Computed values

At the HSE06 level, interstitial H near the interface of Al2O3 on cation-terminated In0.5Ga0.5As(001) (0.6 Å into the amorphous Al2O3 from interface 1, the upper cation-terminated (001) face of In0.5Ga0.5As against Al2O3, bonded to 1 O at charge +1, bonded to 1 O at charge -1) (remark: one site in one model; the H stays a proton, with its electrons on the stack's own atoms) shows a total spin moment in charge state -1 of 0.00 μ_B, a closest-neighbor bond length of the H atom, to O, charge state -1 of 0.997 Å and a Q(H) from IAO analysis, charge state -1 of 0.38 e.

At the r²SCAN level, the H-H pair (interstitial H) in molybdenum (space group Im-3m, No. 229) (108-site supercell, H–H distance 1.87 Å, 2 shared host neighbors, each H coordinated by 4 Mo) (remark: not checked against measurements) shows a binding energy of the complex (positive if association is favoured) of -0.118 eV.